Computed values

Bi2MgS4 (C2/m, #12) by DFT (r2SCAN) → formation enthalpy -0.78 eV atom⁻¹
BaNiSn2 (Cmcm, #63) by DFT (r2SCAN) → formation enthalpy -0.52 eV atom⁻¹
KAg2AcCl6 (P-1, #2) by r²SCAN+rVV10 → formation enthalpy -1.90 eV atom⁻¹
CaPt (Pm-3m, #221) by r²SCAN+rVV10 → formation enthalpy -0.89 eV atom⁻¹
GdCo3 (C2/m) by DFT (r2SCAN) → formation enthalpy -0.08 eV atom⁻¹
BeGa2Br4 (P21, #4) by r²SCAN+rVV10 → formation enthalpy -0.78 eV atom⁻¹
KSiN2H (Pca21) by r²SCAN+rVV10 → formation enthalpy -0.84 eV atom⁻¹
Ac2RhSiAs (P4/nmm, #129) by DFT (r2SCAN) → formation enthalpy -1.21 eV atom⁻¹
Na4Lu3ScO8 (C2, #5) by DFT (r2SCAN) → formation enthalpy -3.06 eV atom⁻¹
melilite-type Sr2ZnGe2O7 by DFT (r2SCAN) → formation enthalpy -2.39 eV atom⁻¹
Cs2S (cesium sulfide) (Fm-3m, #225) by r²SCAN+rVV10 → formation enthalpy -1.26 eV atom⁻¹ [expt.: Cs2S (Pnma): formation enthalpy = -360 kJ/mol (298 K)]
alpha-PbSnF4 (P4/nmm) by DFT (r2SCAN) → formation enthalpy -2.49 eV atom⁻¹
LaH2 (lanthanum dihydride) (P63mc, #186) by r²SCAN+rVV10 → formation enthalpy -0.59 eV atom⁻¹ [expt.: LaH2 (Fm-3m): formation enthalpy = -210 kJ/mol]
BaLa3PbBi (P4/nmm, #129) by DFT-PBE → formation enthalpy -0.60 eV atom⁻¹
Ac2MgSiAs (P4/nmm) by DFT (r2SCAN) → formation enthalpy -0.98 eV atom⁻¹
LaPdBi2 (P4/nmm) by DFT (r2SCAN) → formation enthalpy -0.80 eV atom⁻¹